DFT results

## In1 Si1 Te3 (space group P-31m)
ensemble Monte Carlo (on r2SCAN's valleys corrected by HSE06) results
remark: with couplings borrowed from higher states
electron drift velocity at 100 kV/cm: 0.50 10⁷ cm/s

## Na2C2O4 (space group P21/c)
HSE06 results
theoretical electronic band gap: 5.18 eV